{"formula": "Na8As2Te", "sg": "Immm", "xc": "r2SCAN", "density [g/cm3]": 2.82, "formation energy with respect to competing phases [meV per atom]": 25, "cohesive energy [eV per atom]": 2.19}
{"formula": "Hf3CuSi3", "sg": "C2/m, no. 12", "xc": "r2SCAN", "density [g/cm3]": 10.07, "formation energy with respect to competing phases [meV per atom]": 9, "cohesive energy [eV per atom]": 6.05, "electronic density of states at the Fermi level N(E_F) [per eV per atom]": 0.33}
{"formula": "Ba2(O2)F2", "sg": "C2/m, no. 12", "xc": "r2SCAN", "density [g/cm3]": 5.29, "formation energy with respect to competing phases [meV per atom]": 18, "cohesive energy [eV per atom]": 5.04}
{"formula": "AgAlSnTe4", "sg": "I-4, no. 82", "xc": "r2SCAN+rVV10", "density [g/cm3]": 5.50, "formation energy with respect to competing phases [meV per atom]": 8, "cohesive energy [eV per atom]": 3.22}
{"formula": "BaCuB2O5", "sg": "C2, no. 5", "xc": "r2SCAN+U", "density [g/cm3]": 4.24, "formation energy with respect to competing phases [meV per atom]": 7}
{"formula": "L12 Mn3Ge", "xc": "r2SCAN", "density [g/cm3]": 7.13, "formation energy with respect to competing phases [meV per atom]": 21, "electronic density of states at the Fermi level N(E_F) [per eV per atom]": 0.54}
{"formula": "NbCo2Ni", "sg": "R-3m, no. 166", "xc": "r2SCAN", "density [g/cm3]": 9.41, "formation energy with respect to competing phases [meV per atom]": 14, "cohesive energy [eV per atom]": 5.26, "electronic density of states at the Fermi level N(E_F) [per eV per atom]": 0.48}
{"formula": "B1 barium telluride", "experiment": "density = 5.13 g/cm³ (298 K), cohesive energy = 707 kJ/mol (heats of formation)", "xc": "r2SCAN+rVV10", "density [g/cm3]": 5.10, "formation energy with respect to competing phases [meV per atom]": -314, "cohesive energy [eV per atom]": 4.48}
{"formula": "TiTaSi", "sg": "Fddd", "xc": "r2SCAN", "density [g/cm3]": 9.02, "formation energy with respect to competing phases [meV per atom]": -2, "cohesive energy [eV per atom]": 6.45, "electronic density of states at the Fermi level N(E_F) [per eV per atom]": 0.66}
{"formula": "WRu2Zn", "sg": "Fm-3m", "xc": "r2SCAN", "density [g/cm3]": 13.36, "formation energy with respect to competing phases [meV per atom]": -88, "cohesive energy [eV per atom]": 5.68, "electronic density of states at the Fermi level N(E_F) [per eV per atom]": 0.11}
{"formula": "Mn2ZnGa", "sg": "P4/mmm, no. 123", "xc": "r2SCAN", "density [g/cm3]": 7.14, "formation energy with respect to competing phases [meV per atom]": -14, "cohesive energy [eV per atom]": 2.88, "electronic density of states at the Fermi level N(E_F) [per eV per atom]": 0.40}
{"formula": "Sc3Ir4Ga", "sg": "Pmmm, no. 47", "xc": "r2SCAN", "density [g/cm3]": 12.79, "formation energy with respect to competing phases [meV per atom]": 26, "cohesive energy [eV per atom]": 6.38, "electronic density of states at the Fermi level N(E_F) [per eV per atom]": 0.13}